[hybrid DFT (HSE06)] O6ScY3 [No. 146], -1.6% uniaxial strain along [0001]: cell length a = 5.678 Å, unit-cell parameter c = 14.57 Å, ρ = 4.994 g cm⁻³, mean nearest-neighbor separation = 2.159 Å, min. Sc–1NN distance = 2.098 Å, d_max from Sc to its first coordination shell = 2.181 Å
[PBE+U] BiCr7O12 [C2/m]: magnetic moment = 1.05 μ_B/atom